Calculated properties

With r²SCAN+rVV10, we obtain for C2/c Pd5B2 (201) grown on R-3m TlSbTe2 (0001) a shortest interatomic distance across the interface of 2.61 Å and an interface dipole barrier of 1.06 eV.
With r²SCAN+rVV10, we obtain for Fm-3m Ni (110) grown on P21/m HfS3 (001) a shortest interatomic distance across the interface of 2.18 Å and an interface dipole barrier of -0.443 eV.
With r²SCAN+rVV10, we obtain for P63/mmc Pt2B (0001) grown on F-43m ZnSe (111)A a shortest interatomic distance across the interface of 2.36 Å and an interface dipole barrier of -0.234 eV.
With r²SCAN+rVV10, we obtain for Im-3m Ta (110) grown on R3c BiAlO3 (11-20) a shortest interatomic distance across the interface of 2.05 Å.
Calculations on Fm-3m CoSi2(110) on Pm-3m KZnF3(100) with r²SCAN+rVV10 yield a shortest interatomic distance across the interface of 1.71 Å and an interface dipole barrier of 0.0504 eV.
With r²SCAN+rVV10, we obtain for Fd-3m C (100) grown on P4mm PbTiO3 (100) a shortest interatomic distance across the interface of 1.43 Å.
Calculations on Pnma TiSi(110) on I41/amd TiO2(101) with r²SCAN+rVV10 yield a shortest interatomic distance across the interface of 1.78 Å and an interface dipole barrier of -0.979 eV.
Calculations on P-6m2 NbN (10-11) grown on I41/amd TaBO4 (100) with r²SCAN+rVV10 yield a shortest interatomic distance across the interface of 2.05 Å and an interface dipole barrier of -1.26 eV.